| formula | symmetry | case | theory | remark | isotropic ⁷³Ge hyperfine constant [MHz] | uniaxial part (A∥ − A_iso)/2 of the Ge-73 hyperfine tensor [MHz] |
|---|---|---|---|---|---|---|
| α-quartz GeO₂ | - | titanium substituting for germanium (TiGe), charge +1, spin 1/2, about C1 symmetry, nucleus: Ge with 4 O at 1.73 to 1.76 Å, 4.22 Å from the atom with the most spin | PBEsol on HSE06 geometries | a lower, rearranged state exists; the isotropic part lacks core polarization | 2.19 | -0.04 |
| diamond-cubic Ge | Fd-3m | C on Ge's site next to N on Ge's site, at the measured lattice, charge 0, spin 1/2, about C3v symmetry, nucleus: Ge with 1 C at 1.99 Å and 3 Ge at 2.47 to 2.50 Å, 1.99 Å from the atom with the most spin, mean of 3 alike | DD-PBE0 on HSE06 geometries | the isotropic part lacks core polarization | 8.26 | -0.22 |